WCu₄Al₃, thin film exposing the (110) face, about 8 Å thick, with platinum in place of the outermost aluminum / DFT-PBEsol / E_vac − E_F: 4.89 eV
orthorhombic Y₂AgSe (Cmcm, no. 63) / DFT-PBEsol / average volume per atom: 23.6 Å³ per atom
rhombohedral VTa₂NbC₄ (R3m, no. 160), neutral Vac_V, relative to the pure elements, supercell of 32 atoms / DFT-HSE06 (remark: doubtful: it includes the strain energy of another functional's geometry) / E_form: 4.80 eV
orthorhombic ordered In₀.₅Al₀.₅P₀.₂₅Sb₀.₅As₀.₂₅ (Cmm2, no. 35) / DFT-HSE06 / ρ_calc: 4.715 g/cm3 / mean nearest-neighbour (NN) spacing: 2.541 Å / cell parameter a: 8.505 Å / b-axis lattice constant: 8.619 Å / unit cell dimension c: 6.082 Å / mean As–neighbor distance (4 nearest neighbors): 2.585 Å
4H(a)-tantalum diselenide / r²SCAN+D3(BJ) / cell parameter a: 3.447 Å / unit cell dimension c: 25.65 Å [experiment: a = 3.43 Å (4Ha)]
Sr3Co2O4Cl2, (101) film, about 8 Å thick, with Mn for the outermost Co / PBEsol+DMFT / max. long-lived d moment (PM state): 4.764 μB / largest instantaneous d-electron local moment: 4.788 μB
monoclinic ordered In₀.₁₂₅Ga₀.₅Al₀.₃₇₅N (Cm, no. 8), neutral V_Al (site 2 of 3), calculated in a cell of 32 atoms / r²SCAN+rVV10 / cell spin magnetic moment: 3 μB / highest spin moment of any atom: 0.649 μB
trigonal Pb₂SnSSe₂ (112̄0) surface (P3̄m1, no. 164), film thickness 6.3 Å / SG4 / E_vac − E_F: 3.86 eV